An O atom (neighbours Zn at 1.88 Å (which has 4 O), In at 2.07 Å (4 O), In at 2.18 Å (5 O); 3.01 Å from the defect) at an O vacancy holding one H (charge 0; as H on metal; the missing O was bonded to 4 In; nearest metals In at 2.1 Å, In at 2.2 Å, In at 2.6 Å, In at 2.7 Å and Ga at 3.6 Å) in a-InGaZnO$_{4}$ (low density, 5.53 g/cc) was studied in LAK on r²SCAN geometries (remark: not checked against measurements; a learned potential made the glass; this form is never the stable one in HSE06), where its isotropic ¹⁷O hyperfine coupling equals -28.9 MHz, its principal ¹⁷O hyperfine value (smallest in size) equals -18.3 MHz, its principal ¹⁷O hyperfine value (middle in size) equals -18.7 MHz and its principal ¹⁷O hyperfine value (largest in size) equals -49.7 MHz.